When FMnO3Ta (P-1, #2) is calculated with r2SCAN+U, the MFA critical temperature Tc is 11 K, the Weiss temperature is -16 K, the energy span of the magnon dispersion is 1.3 meV and the maximum spin wave speed c_max is 0.79 km s⁻¹.
We ran r²SCAN on Cr2GeS6Tl2 (C2/m, #12) and found that its nearest-neighbour bond length d(Ge–S) is 2.41 Å, its nearest-neighbour bond length d(Cr–S) is 2.42 Å and its nearest-neighbour bond length d(Tl–S) is 3.20 Å.
We ran r2SCAN+rVV10 on C14H10N4O4 (P-1, #2) and found that its ΔHf is -0.19 eV per atom.
When Cr3Ta4 (P6/mmm, #191) is calculated with r²SCAN, the PDOS(EF) of tantalum 5d orbitals per eV per atom of Ta is 0.55 and the PDOS(EF) of chromium 3d orbitals per eV per atom of Cr is 0.74.